Computed values

r2SCAN run on monoclinic MnVO3 (manganese vanadium oxide) [Cc, #9] finished: maximum local magnetic moment = 3.76 μ_B, volume magnetization μ_0M = 1.37 T, magnitude of the spin polarization at the Fermi level = 100 %, E(lowest non-FM order) − E(FM) = 13.6 meV per magnetic atom
r2SCAN run on monoclinic NaTmO2 (sodium thulium oxide) [C2/c, #15] finished: formation energy = -3.15 eV atom⁻¹
r2SCAN run on tetragonal CsGdTe4 (cesium gadolinium telluride) [P4/nbm, #125] finished: crystal density = 5.80 g/cm^3, formation energy with respect to competing phases = -15 meV atom⁻¹, cohesive energy of the solid = 3.42 eV atom⁻¹
r²SCAN+rVV10 run on defect chalcopyrite HgGa2Se4 finished: formation energy = -0.60 eV atom⁻¹
r2SCAN run on cubic Sr2MnTiO6 (strontium manganese titanium oxide) [Fm-3m, #225] finished: cell volume per atom = 11.4 Å^3/atom
r²SCAN+U run on orthorhombic CoMnI4 (cobalt manganese iodide) [P222_1, #17] finished: cell volume per atom = 40.4 Å^3/atom
r2SCAN run on USn3 [Pm-3m] finished: crystal density = 9.67 g/cm^3, formation energy with respect to competing phases = -12 meV atom⁻¹, cohesive energy of the solid = 4.06 eV atom⁻¹, DOS at the Fermi level = 0.75 per eV per atom; vs experimental value: density = 10 g/cm³ (X-ray diffraction)
r2SCAN run on CuMn2NTe [P4/mmm] finished: maximum local magnetic moment = 3.75 μ_B, volume magnetization μ_0M = 0.00 T, magnitude of the spin polarization at the Fermi level = 0.0 %, E(lowest non-FM order) − E(FM) = -295 meV per magnetic atom